GGA-PBE run on Al₂GaInS₆ in R3 finished: lattice constant a = 6.265 Å, lattice constant c = 16.89 Å, density = 3.739 g/cm³, mean distance to the nearest neighbour = 2.433 Å
GGA-PBEsol run on Re₂YSiC in Cmcm finished: lattice constant a = 3.918 Å, lattice constant b = 10.84 Å, lattice constant c = 7.221 Å, density = 10.86 g/cm³, mean distance to the nearest neighbour = 2.196 Å, shortest distance from Y to its first shell of neighbours = 2.703 Å
PBE+D3(BJ) run on PtTiS₄ in C2/m, at 3 GPa finished: lattice constant a = 21.75 Å, lattice constant b = 3.509 Å, lattice constant c = 5.606 Å, density = 5.775 g/cm³, mean distance to the nearest neighbour = 2.316 Å, mean distance from the Ti site to its 6 nearest neighbours = 2.434 Å
PBE+D3(BJ) run on Sb4S3Te3 in C2/m finished: lattice constant a = 20.14 Å, lattice constant b = 4.072 Å, lattice constant c = 6.905 Å, density = 5.683 g/cm³, mean distance to the nearest neighbour = 2.770 Å, β of the conventional cell = 94.46 °
GGA-PBEsol run on HgCd₃Te₄ in P3m1, -0.5% biaxial strain in the (0001) plane finished: lattice constant a = 4.568 Å, lattice constant c = 30.22 Å, density = 6.375 g/cm³, mean distance to the nearest neighbour = 2.807 Å, shortest distance from Te to its first shell of neighbours = 2.805 Å, longest distance from Te to its first shell of neighbours = 2.821 Å
GGA-PBEsol run on Ni₂Pd₃VSiGe₂ in Pm, +2.4% biaxial strain in the (001) plane finished: lattice constant a = 6.293 Å, lattice constant b = 3.657 Å, lattice constant c = 6.061 Å, density = 8.940 g/cm³, mean distance to the nearest neighbour = 2.406 Å, shortest distance from Pd to its first shell of neighbours = 2.533 Å
GGA-PBEsol run on tellurium in Pm3̄m finished: lattice constant a = 3.151 Å, density = 6.770 g/cm³, mean distance to the nearest neighbour = 3.151 Å, shortest distance from Te to its first shell of neighbours = 3.151 Å, longest distance from Te to its first shell of neighbours = 3.151 Å; vs observed: Te (rhombic (as listed), metallic): density 6.25 g/cm³
r²SCAN run on cubic strontium nickel tungstate finished: lattice constant a = 7.894 Å, density = 6.938 g/cm³, mean distance to the nearest neighbour = 2.104 Å; vs observed: Sr2NiWO6 (tetragonal double perovskite, I4/m): density 6.97 g/cm³ (powder, nanostructure, 292 K, X-ray density, nanocrystalline, 49 nm crystallites, XRD Rietveld refinement)
GGA-PBE run on PdFeHf in P6̄2c finished: lattice constant a = 7.190 Å, lattice constant c = 6.641 Å
GGA-PBE run on Zn₂MgTe₃ in P3m1, at 2 GPa finished: lattice constant a = 4.368 Å, lattice constant c = 10.79 Å, density = 5.011 g/cm³, mean distance to the nearest neighbour = 2.659 Å
GGA-PBEsol run on BaCaF2I2 in R3m finished: lattice constant a = 4.238 Å, lattice constant c = 33.41 Å, density = 4.497 g/cm³, mean distance to the nearest neighbour = 2.714 Å
GGA-PBEsol run on Ge₂SiN₄ in Cc, +1.5% biaxial strain in the (001) plane finished: lattice constant a = 6.829 Å, lattice constant b = 9.590 Å, lattice constant c = 5.780 Å, density = 4.980 g/cm³, mean distance to the nearest neighbour = 1.790 Å, shortest distance from N to its first shell of neighbours = 1.756 Å